trigonal SiTeS (P3221) was studied in r²SCAN, where its net magnetization equals 0.00 μB per atom.